Computed values

compound, system, functional, remark, result
"GaN with dual cation substitution by Mg (16.7%) and Nb (8.33%) in the layered-hexagonal (h-BN-type) phase, layers held planar", "stress-free, one quasi-random Ga36Mg8Nb4N48 cell", r2SCAN+rVV10, -, effective coordination number of Ga 3.9; average length of bonds to Ga 1.974 Å; effective coordination number of Mg 4.5; average length of bonds to Mg 2.092 Å; effective coordination number of Nb 4.1; average length of bonds to Nb 1.992 Å
the aqueous reaction HF + Ti(OH)3(OTiF3) → TiF4 + Ti(OH)4, "undissociated molecules at 1 mol/L in pure water, no explicit solvent", PBE0-D3(BJ)/SMD//B3LYP-D4, checked against only a few measurements; the continuum hydrates HF too weakly, G(products) − G(reactants) at 25 °C -8.9 kJ mol⁻¹
ZB InP, "indium vacancy defect, net spin 1 μB at charge 0 and 2 μB at charge -1, in a metastable form at charge 0", HISS, the same atoms are lower as another defect; may be a broken-symmetry spin state; the spin is unsure; such values missed their lab check, "reorganisation energy λ for q = 0, starting at the q = -1 equilibrium geometry 0.43 eV; Huang–Rhys factor in charge state 0, starting from the geometry of charge state -1 32; effective phonon energy ħΩ in charge state 0, along the 0/-1 configuration coordinate 13 meV; reorganisation energy λ for q = -1, starting at the q = 0 equilibrium geometry 0.49 eV; Huang–Rhys factor in charge state -1, starting from the geometry of charge state 0 35; effective phonon energy ħΩ in charge state -1, along the 0/-1 configuration coordinate 13 meV"
clean Mo(110) surface, "F atom (bonded to 3 Mo of the surface; one of 3 alike) of reacted ClF3 (split into Cl (on Mo) and 3 × F (on Mo)), coverage 0.89 per nm²", r2SCAN on r2SCAN+rVV10 geometries, other products may be lower, "Bader atomic charge q(F) in the electronic ground state -0.75 e; final-state Bader charge of F, including the core-hole charge -0.09 e; ΔN_Bader of the adsorbate (core-hole state minus ground state, overestimates charge transfer) 0.35; full span of initial-state F 1s XPS shifts within the set of like atoms (highest − lowest) 0.09 eV"
amorphous Ta2O5 with 4.7 OH/nm², "reaction C2H3O2* + H2 → AcOH + H* at a full inhibitor layer of acetic acid (bound by AcOH + OH* → C2H3O2* + H2O; 3.9 per nm²), 1.27 nm² cell, gas at 10 Pa", transition-state theory on HSE06-D3(BJ)//r2SCAN+rVV10, r2SCAN+rVV10 missed its lab check on layers' densities and losses; one patch of a glass that a learned potential made; the reference surface relaxed to a lower form; the slab has a lower form, "Arrhenius activation energy at 250 °C, relative to the adsorbed state 0.81 eV; log10 of the rate constant from the adsorbed state in s⁻¹ at 250 °C 2.0; common logarithm of the rate coefficient for the reverse process (per second) at 250 °C 13.0; E_a for desorption of the gaseous product (Arrhenius, 250 °C) 1.01 eV; log10 of the first-order rate constant for desorption of the gaseous product in s⁻¹ at 250 °C 8.1; log10 of the reactive sticking coefficient at 250 °C -15.5"
the reaction TaCp(CO)4(g) + 2 SiH4(g) → TaSi2(s) + 5/3 CH3CHCH2(g) + 4 CO(g) + 3/2 H2(g), -, CCSD(T) with measured sublimation enthalpies and rev-vdW-DF2's formation energy of the solid, -, heat of reaction at 298 K (ΔH) -0.67 eV
gaseous Mo(Me-amd), "name: (N,N'-dimethylacetamidinato)molybdenum", ωB97M-V//ωB97X-D3(BJ), "the quartet is spin-contaminated, so the true gap may differ much", electronic energy gap (quartet minus sextet) 0.28 eV
gaseous NbH2⁺, "rearranged, cation of: niobium dihydride", ωB97M-V//ωB97X-D3(BJ), -, GS spin multiplicity 5
aqueous-phase H2O2/HCl oxidation of the Si–Si bond in a Si(SiH3)(OH)2-SiH3 cluster representing silicon, "3 further explicit waters, etchant at 1 mol/L, its parts already together, multistep oxidation", ωB97M-V/SMD//B3LYP-D4, this method missed its lab check, "ΔG‡(25 °C, largest rise from reactants or any earlier minimum) 89.1 kJ mol⁻¹; log10 k (Eyring, per bond, k in s⁻¹, 25 °C, 1 M preassociated etchant) -2.8"
hexagonal BN, "defect pair of a boron-on-nitrogen antisite and a hydrogen interstitial, at the measured lattice, charge -1, Cs symmetry, atom: the defect's H, with 2 B as neighbours", DFT (r2SCAN), -, "ω_E (stiffest axis, all other atoms clamped) 2426 cm^-1; second-highest vibrational wavenumber from the single-atom partial Hessian (all other atoms frozen) 892 cm^-1; lowest principal Einstein frequency of the atom with the rest of the lattice held fixed 755 cm^-1"
amorphous indium-gallium oxide (3:1 In:Ga), "O atom (bonded to 2 In and 1 Ga; 3.99 Å from the defect) at an O vacancy (charge +2; the missing O was bonded to 3 In; nearest metals In at 2.3 Å, In at 2.5 Å, In at 2.6 Å, In at 2.6 Å and Ga at 3.5 Å)", HSE06 on r2SCAN geometries, such values missed their lab check; a learned potential made the glass, C_Q(¹⁷O) 5.81 MHz
hydroxyl-covered anatase TiO2(001) with a terminal OH density of 4.7 × 10¹⁴ cm⁻², "S atom (in C2H5S; bonded to C, and to Ti of the surface; accepting an H bond from O) of the adsorbed product of the step OH* + EtSH → SEt* + H2O, coverage 0.78 per nm²", HSE06 ΔSCF on r2SCAN+rVV10 geometries, "its lab check passed, but had no case like this; the real surface's full reconstruction is left out; the product may have lower forms", BE(S 2p3/2) relative to E_vac of the surface prior to adsorption (single-line experimental calibration) 167.12 eV